Simulation summary

BeHg3Te4 (P-43m, #215)
functional: r2SCAN meta-GGA
energy of formation: -0.23 eV per atom